DFT results

CaSn2S5 (space group Pmmn) by rVV10 → hole mass (harmonic mean over directions) 0.511 m_e
PdNiZnIn (space group F-43m) by DFT-LDA (remark: doubtful: it includes the strain energy of another functional's geometry) → formation energy -0.3 eV/atom
chalcopyrite cadmium tin diarsenide (space group I-42d, no. 122) by HSE (remark: doubtful) → calculated widest gap near the Fermi level 0.328 eV, calculated gap between filled and empty levels 0.328 eV; vs measured: band gap 0.26 eV (chalcopyrite, 0 K)
(1 1 0) ordered Mg0.5Hg0.5Se surface (space group I-42d, no. 122), 10.6 Å film by r²SCAN → ionization energy 6.0 eV
ZnCdMgS3 (space group P63mc, no. 186) by HSE → calculated band gap 2.8 eV
Sn2Pb3MgTe6 (space group P-1, no. 2), Bi replacing Te (next to 3 Pb and 3 Sn), 1 in 18 by r2SCAN+SOC (remark: doubtful: it includes the strain energy of another functional's geometry) → substitution energy 1.2 eV
InAg (space group P6/mmm, no. 191), neutral Ag-on-In antisite defect (site 1 of 2), 36-atom cell by r²SCAN → mean outward shift of the defect site's first shell of neighbours -0.017 Å, largest shift of a host atom 0.024 Å
MgCa2O3 (space group P-3m1, no. 164), Ga replacing Mg, 1 in 4 by rVV10 (remark: doubtful: the moment doesn't fit the electron count, so bands are partly filled on this k-mesh) → net spin moment of the cell 0.872 μB, largest spin moment on one atom 0.307 μB
aluminum trichloride, Pb replacing Al in a sheet, 1 in 8 by r²SCAN → substitution energy 3.7 eV
manganese diboride (space group C2/m, no. 12) by PBEsol+DMFT → largest lasting moment of a d shell in the paramagnet 0.421 μB, largest instantaneous moment of a d shell 1.902 μB, mass enhancement of the quasiparticles 1.512
CuIrO4 (space group I41md, no. 109), neutral Cu-on-Ir antisite defect, 24-atom cell, from the pure elements by DFT-LDA (remark: doubtful: it includes the strain energy of another functional's geometry) → formation energy 3.5 eV
(1 1 0) ordered Ba0.5Sr0.25Ca0.25 surface (space group P4mm, no. 99), 13.5 Å film by GGA-PBEsol → work function 2.6 eV
(0 0 1) Cr3V surface (space group Cmcm, no. 63), 4.0 Å film by r²SCAN → mean distance to the nearest neighbour 2.275 Å, distance between the film's outermost nuclei 2.014 Å, shortest distance between two atoms 2.237 Å
BiCu2Ag2Sr4As3 (space group Imm2, no. 44) by r²SCAN → mean distance from Bi to its 3 nearest neighbours 2.718 Å
CuPt2Co4 (space group R-3m, no. 166) by PET-OMat-S (machine-learned potential) → volume 13 Å³/atom
(0 0 1) FeAs4 surface (space group C2/m, no. 12), 18.6 Å film by GGA-PBEsol → mean distance to the nearest neighbour 2.314 Å, distance between the film's outermost nuclei 17.00 Å, shortest distance between two atoms 2.276 Å
Bi4Sb2S2Te7 (space group P1, no. 1), sheet, 2 layers by DFT-LDA → calculated band gap 0.4 eV
Cu3AsTe4 (space group Pmn21), Al substituting for As, 1 in 4 by GGA-PBEsol → substitution energy -1.4 eV
InAuSb (space group F-43m, no. 216) by HSE → density of states within about 0.2 eV of the Fermi level 0.487 states/eV per atom, mean Fermi velocity 8.955 10⁵ m/s
TaCo2Al5 (space group I4/mmm), (100) surface, 3.9 Å film by r2SCAN+rVV10 → density of states within about 0.2 eV of the Fermi level 0.608 states/eV per atom, spin polarisation near the Fermi level -21.42 %, largest spin moment on one atom 1.339 μB
Zn4Cu5Ag (space group P4/mmm, no. 123) by r²SCAN (remark: doubtful) → density of states within about 0.4 eV of the Fermi level 0.227 states/eV per atom
In4P2AsSb (space group Cm, no. 8), S replacing As (site 2 of 2), 1 in 4 by PET-OMat-S (machine-learned potential) → substitution energy -0.4 eV
CaRhSi (space group P4/nmm), As substituting for Si, 1 in 8 by r²SCAN → density of states within about 0.4 eV of the Fermi level 0.485 states/eV per atom
(0 1 0) ytterbium dibromide surface (space group Pnnm, no. 58), 6.8 Å film by HSE (remark: 4f levels left out) → calculated band gap 5.7 eV